| Crystal | Space group | Method | Result |
|---|---|---|---|
| Fr2TlSbI6 | Fm-3m | r2SCAN shifted to the HSE06 gap with spin–orbit coupling | n_∞ 2.87; ion-clamped dielectric constant 8.24; 589 nm refractive index 3.00; photon energy hν at the 1 per micron onset of direct absorption 0.55 eV; calculated absorption onset relative to the band gap 0.21 eV; photon energy hν at the 10 per micron onset of direct absorption 1.55 eV |
| YSI | Pmmn, orthorhombic | r2SCAN+rVV10 shifted to the HSE06 gap | n_∞ 2.16; ion-clamped dielectric constant 4.67; 589 nm refractive index 2.27; optical birefringence (λ → ∞) 0.087; refractive-index anisotropy at 589 nm 0.109; Abbe number (ν_d) 15 |
| Cs2K2OCl2 | I4/mmm | r2SCAN+rVV10 shifted to the HSE06 gap | n_∞ 1.64; ion-clamped dielectric constant 2.68; 589 nm refractive index 1.67; optical birefringence (λ → ∞) 0.116; refractive-index anisotropy at 589 nm 0.152; photon energy hν at the 1 per micron onset of direct absorption 2.81 eV |
| KAcTiS4 | P21/m, monoclinic | r2SCAN+rVV10 shifted to the HSE06 gap | n_∞ 2.24; ion-clamped dielectric constant 5.03; 589 nm refractive index 2.37; optical birefringence (λ → ∞) 0.122; refractive-index anisotropy at 589 nm 0.151; Abbe number (ν_d) 12 |